Task: estimate the ωB97X-D3(BJ) result for gaseous PdCpF (name: (cyclopentadienyl)fluoropalladium) (remark: a ground state's spin is unsure).
Answer: minimum Pd–C distance between central atom and ligand 2.248 angstrom, maximum Pd–C distance (central atom to ligand) 2.331 angstrom, Pd–F interatomic distance 1.945 angstrom and ∠(Cp_cent–Pd–F) 159 degrees

Task: estimate the ωB97X-D3(BJ) result for gaseous PdCp(NH2)⁺ (doublet, cation of: amido(cyclopentadienyl)palladium).
Answer: minimum Pd–C distance between central atom and ligand 2.124 angstrom, maximum Pd–C distance (central atom to ligand) 2.372 angstrom, Pd–N interatomic distance 1.911 angstrom and ∠(Cp_cent–Pd–N) 141 degrees